| Compound | System | Method | Remark | Lower end of the band's harmonic frequency range [cm⁻¹] | Maximum harmonic wavenumber among the band's modes [cm⁻¹] |
|---|---|---|---|---|---|
| Si(100)-(2×1) surface made up of H–Si–Si–NH2 dimers with all NH2 groups on one side of the row | band of the wag of NH2 bonded to Si (mixed with the Si-N stretch of NH2 bonded to Si; 3 modes per cell) at the reacting site before the step N-H* + SiMe3(NMe2) → N-SiMe3* + HNMe2, 1.2 nm² cell | r²SCAN+rVV10 | less sure, as it couples to atoms that were held | 525 | 543 |